First-principles data

compound  space group  system  method  remark  result
GdCoSi3  I4mm  -  DFT (PBEsol)  -  density of states within about 0.2 eV of the Fermi energy 0.336 states/eV per atom; spin polarisation of the electronic states near the Fermi level -11.20 %; max. atomic spin moment ms 6.913 μ_B
Ru4CuAl5(110) surface  P4/m  slab thickness = 9.3 Å  HSE06 hybrid DFT  -  density of states within about 0.2 eV of the Fermi energy 0.317 states/eV per atom
Y3RhPd2Sn3  P-62m  (10-10) surface, 19.5 Å film  HSE06 hybrid DFT  -  density of states within about 0.2 eV of the Fermi energy 0.363 states/eV per atom
IrNiSe4  C2/m  sheet, 2 layers  rVV10  -  density of states within about 0.2 eV of the Fermi energy 0.656 states/eV per atom
Hf2CN(110) surface  P4/nmm  slab thickness = 4.6 Å  HSE06 hybrid DFT  doubtful  density of states within about 0.2 eV of the Fermi energy 0.282 states/eV per atom
Ti3Ru4Al(100) surface  I4/mmm  slab thickness = 10.7 Å  r2SCAN meta-GGA  -  density of states within about 0.2 eV of the Fermi energy 0.550 states/eV per atom
Ni2CuAl4  R-3m  -  DFT (PBEsol)  -  density of states within about 0.2 eV of the Fermi energy 0.348 states/eV per atom
Ga2S2Te  R-3m  sheet, 2 layers  LDA (VWN)  -  density of states within about 0.2 eV of the Fermi energy 0.248 states/eV per atom
Ba2IrO3(001) surface  Immm  slab thickness = 13.3 Å  BEEF-vdW  -  density of states within about 0.2 eV of the Fermi energy 0.309 states/eV per atom
Ta6Al7  -  film with its surfaces parallel to the (10-11) planes, ~13 Å thick, outermost Al replaced by Ge  r2SCAN meta-GGA  -  density of states within about 0.2 eV of the Fermi energy 0.585 states/eV per atom
La4YSe5  I4/m  -  DFT-LDA  -  density of states within about 0.2 eV of the Fermi energy 0.491 states/eV per atom
BaRuIrAs2  I-4m2  (100) surface, 6.1 Å film  DFT (PBEsol)  -  density of states within about 0.2 eV of the Fermi energy 0.617 states/eV per atom
InGa2Sn(101) surface  P4/nmm  slab thickness = 4.1 Å  DFT (PBEsol)  doubtful  density of states within about 0.2 eV of the Fermi energy 0.528 states/eV per atom
Fe2Pt3(100) surface  Fdd2  slab thickness = 9.2 Å  HSE06 hybrid DFT  -  density of states within about 0.2 eV of the Fermi energy 0.304 states/eV per atom; spin polarisation of the electronic states near the Fermi level -15.39 %; max. atomic spin moment ms 3.639 μ_B
D1a MoNi4(100) surface  -  slab thickness = 8.5 Å  r2SCAN meta-GGA  -  density of states within about 0.2 eV of the Fermi energy 0.975 states/eV per atom
MgSc2Ir(110) surface  Fm-3m  slab thickness = 4.7 Å  HSE06 hybrid DFT  -  density of states within about 0.2 eV of the Fermi energy 0.884 states/eV per atom
V3Cr3Ge2(10-10) surface  R32  slab thickness = 7.5 Å  r2SCAN meta-GGA  -  density of states within about 0.2 eV of the Fermi energy 0.809 states/eV per atom
HfTi2V2N5(110) surface  I4/mmm  slab thickness = 8.5 Å  WC  -  density of states within about 0.2 eV of the Fermi energy 0.562 states/eV per atom
FePt5  P-62m  -  r2SCAN meta-GGA  -  density of states within about 0.2 eV of the Fermi energy 0.731 states/eV per atom; spin polarisation of the electronic states near the Fermi level -28.77 %; max. atomic spin moment ms 3.554 μ_B
ZrTaC(110) surface  C2/m  slab thickness = 6.1 Å  AM05  -  density of states within about 0.2 eV of the Fermi energy 0.960 states/eV per atom
MoNi3  Pmmn  -  DFT (PBEsol)  -  density of states within about 0.2 eV of the Fermi energy 0.798 states/eV per atom
Ti3Nb2Ru5(110) surface  P2/m  slab thickness = 11.2 Å  optB88-vdW  -  density of states within about 0.2 eV of the Fermi energy 0.715 states/eV per atom
Ta2MoN3  P-6m2  (11-20) surface, 8.7 Å film  DFT (PBEsol)  -  density of states within about 0.2 eV of the Fermi energy 0.393 states/eV per atom
RbO2F2(100) surface  C2/m  slab thickness = 13.3 Å  HSEsol  -  density of states within about 0.2 eV of the Fermi energy 0.167 states/eV per atom
IrRh2Al3(101) surface  P4/mmm  slab thickness = 11.3 Å  DFT-LDA  -  density of states within about 0.2 eV of the Fermi energy 0.312 states/eV per atom
RhPt2Ge4(010) surface  C2/m  slab thickness = 6.7 Å  WC  -  density of states within about 0.2 eV of the Fermi energy 0.460 states/eV per atom
WMn2Al(110) surface  Fm-3m  slab thickness = 4.1 Å  r2SCAN meta-GGA  -  density of states within about 0.2 eV of the Fermi energy 0.690 states/eV per atom; spin polarisation of the electronic states near the Fermi level -25.78 %; max. atomic spin moment ms 2.914 μ_B
CaPdAs2(001) surface  Cmcm  slab thickness = 9.3 Å  DFT (PBEsol)  -  density of states within about 0.2 eV of the Fermi energy 0.522 states/eV per atom
NbSiSb(101) surface  P4/nmm  slab thickness = 9.9 Å  HSE06 hybrid DFT  -  density of states within about 0.2 eV of the Fermi energy 0.516 states/eV per atom
Hf4ZrC2N3  C2/m  -  r2SCAN meta-GGA  -  density of states within about 0.2 eV of the Fermi energy 0.224 states/eV per atom
SrPd2GaSn(100) surface  P4/nmm  slab thickness = 9.2 Å  DFT-LDA  -  density of states within about 0.2 eV of the Fermi energy 0.624 states/eV per atom
BaCuSnSb  Cmcm  -  HSE06 hybrid DFT  -  density of states within about 0.2 eV of the Fermi energy 0.309 states/eV per atom